Calculated properties

Calculations on Cr2Al9 (space group P21/c) with PBEsol+SOC yield a density of states within about 0.4 eV of the Fermi level of 0.536 states/eV per atom, a largest spin moment on one atom of 0.643 μB and a largest orbital moment on one atom, in size of 0.009 μB.
Calculations on Sn₄Si₇C (space group P3m1) with r²SCAN+SOC yield a density of states within about 0.4 eV of the Fermi level of 0.118 states/eV per atom.
Calculations on HfZr₆In (space group Amm2) (uniaxially strained by +1.6% along [001], zero transverse strain) with r²SCAN+SOC yield a density of states within about 0.4 eV of the Fermi level of 1.173 states/eV per atom.
Calculations on Ca₈Zn₆CdSn (space group Cmmm) with r2SCAN meta-GGA yield a density of states within about 0.4 eV of the Fermi level of 0.542 states/eV per atom.